Simulation summary

tetragonal Al₈As₇Sb in P4̄m2, tetragonal by DFT-r2SCAN → formation energy from the elements -0.57 eV atom⁻¹
In3Ga2As2Bi3 in R3m by GAM → formation energy from the elements -0.01 eV atom⁻¹
Fe2Co3Ge in P-3m1 by DFT (LDA) (remark: doubtful: it includes the strain energy of another functional's geometry) → formation energy from the elements -0.08 eV atom⁻¹
monoclinic TaNb₃PN₃ in Cm, monoclinic by DFT-HSE06 → formation energy from the elements -1.03 eV atom⁻¹